Computed values

PBEsol run on RhGe [Pnma] finished: average DOS within approximately ±0.4 eV of the Fermi level = 0.433 states/eV per atom
r²SCAN run on CoIrNi2Si8 [R-3m], -2% uniaxial strain along [0001] finished: average DOS within approximately ±0.4 eV of the Fermi level = 0.182 states/eV per atom
optB88-vdW run on Pt3Ta2SSe9 [P3m1, no. 156] finished: average DOS within approximately ±0.4 eV of the Fermi level = 0.374 states/eV per atom
PBE run on Ni2Co3Si10 [C2/m, no. 12], +6.75% shear strain between [100] and [010] finished: average DOS within approximately ±0.4 eV of the Fermi level = 0.204 states/eV per atom
PBEsol run on Ir5Pt3Si4 [P3m1, no. 156] finished: average DOS within approximately ±0.4 eV of the Fermi level = 0.499 states/eV per atom
rVV10 run on Re3WO12 [Pmm2, no. 25], +0.8% uniaxial strain along [100] (remark: doubtful) finished: average DOS within approximately ±0.4 eV of the Fermi level = 0.345 states/eV per atom
PBE run on FeCo [R-3m, no. 166] finished: average DOS within approximately ±0.4 eV of the Fermi level = 1.293 states/eV per atom, spin polarization near the Fermi level = -19.19 %, max. atomic spin moment m_s = 2.308 μB [measured: Fe0.5Co0.5 (alloy): ordered moment 2.9 μB (for Fe, neutron diffraction)]
RPBE run on InAl5N4As2 [Cm, no. 8], +2.4% uniaxial strain along [001] finished: average DOS within approximately ±0.4 eV of the Fermi level = 0.038 states/eV per atom
PW91 run on zeta phase Zn13Fe finished: average DOS within approximately ±0.4 eV of the Fermi level = 0.291 states/eV per atom
PBEsol run on MoCrB4 [P-6m2, no. 187] finished: average DOS within approximately ±0.4 eV of the Fermi level = 0.328 states/eV per atom
PBEsol run on NbTiO4 [Pca21, no. 29] (remark: doubtful) finished: average DOS within approximately ±0.4 eV of the Fermi level = 0.528 states/eV per atom, spin polarization near the Fermi level = 36.84 %
PBEsol run on InLiTe2 [Fd-3m, no. 227] (remark: doubtful) finished: average DOS within approximately ±0.4 eV of the Fermi level = 0.254 states/eV per atom
LDA run on Bi [Fmmm, no. 69] finished: average DOS within approximately ±0.4 eV of the Fermi level = 0.571 states/eV per atom, Γ-point frequency of the computational cell's topmost phonon branch = 102.0 1/cm
LDA run on Ni2Cu3Al [Pm] finished: average DOS within approximately ±0.4 eV of the Fermi level = 0.744 states/eV per atom, spin polarization near the Fermi level = -29.77 %, max. atomic spin moment m_s = 0.388 μB
PBEsol run on Au2Ba3 [R-3, no. 148], +1% biaxial strain in the (0001) plane finished: average DOS within approximately ±0.4 eV of the Fermi level = 0.847 states/eV per atom, total energy per atom referenced to zero strain = 0.527 meV atom⁻¹, avg. in-plane stress (+ = tension) = 0.232 GPa
PBEsol run on orthorhombic Cu3LaBa2O7, +1.5% biaxial strain in the (001) plane (remark: doubtful) finished: average DOS within approximately ±0.4 eV of the Fermi level = 0.383 states/eV per atom, total energy per atom referenced to zero strain = 4.654 meV atom⁻¹
BLYP run on Mg2Cu4S3Se3 [P3m1] finished: average DOS within approximately ±0.4 eV of the Fermi level = 0.693 states/eV per atom
PBE run on Mg10TlIn [C2], -3.6% biaxial strain in the (001) plane, other dimensions held finished: average DOS within approximately ±0.4 eV of the Fermi level = 0.383 states/eV per atom, total energy per atom referenced to zero strain = 17.78 meV atom⁻¹, avg. in-plane stress (+ = tension) = -3.709 GPa
WC run on VTaC2 [P-6, no. 174] finished: average DOS within approximately ±0.4 eV of the Fermi level = 0.497 states/eV per atom
PW91 run on HfTa3Nb2N6 [P3m1] finished: average DOS within approximately ±0.4 eV of the Fermi level = 0.389 states/eV per atom
PBE run on Ge5Si6C5 [Cm, no. 8], at 12 GPa finished: average DOS within approximately ±0.4 eV of the Fermi level = 0.201 states/eV per atom
optB86b-vdW run on V7Ta3Ge6 [P-62m, no. 189], +4.5% biaxial strain in the (10-10) plane finished: average DOS within approximately ±0.4 eV of the Fermi level = 0.787 states/eV per atom
r²SCAN run on ZnSnCdO3 [P4mm, no. 99], on the lattice of MgSnZnO3 (remark: doubtful) finished: average DOS within approximately ±0.4 eV of the Fermi level = 0.101 states/eV per atom
rSCAN run on VNb3O8 [Cmmm, no. 65] finished: average DOS within approximately ±0.4 eV of the Fermi level = 0.295 states/eV per atom, spin polarization near the Fermi level = 59.68 %, max. atomic spin moment m_s = 2.118 μB